Simulation summary

crystal & system & method & remark & lower limit of log10 of the uptake rate on Cl-terminated Si over that on SiO2 (150 °C) & lower limit of log10 of the uptake rate on Cl-terminated Si over that on SiO2 (250 °C) & upper limit of log10 of the uptake rate on Cl-terminated Si over that on SiO2 (150 °C) & upper limit of log10 of the uptake rate on Cl-terminated Si over that on SiO2 (250 °C) \\
\hline
(100)-oriented Si substrate (2×1, every dimer atom bonded to one Cl) relative to an amorphous SiO₂ substrate (4.1 OH/nm²) & initial uptake of HfCl4 after the inhibitor (dimethylamino)trimethylsilane (100 Pa; a full layer wherever it stays), precursor pressure of 10 Pa & transition-state theory on optB88-vdW//r2SCAN+rVV10 (no better than guessing on published processes) & r2SCAN+rVV10 missed its lab check on sticking probabilities; first steps on ideal surfaces, not a film's selectivity; one patch of a glass that a learned potential made; the limits are for a further step that takes 1 s or no time; the slab has a lower form; this approach missed its lab check on selectivity; uptake on Cl-terminated Si is rough; uptake on SiO2 may be too high & -24.8 & -22.2 & -14.8 & -11.9 \\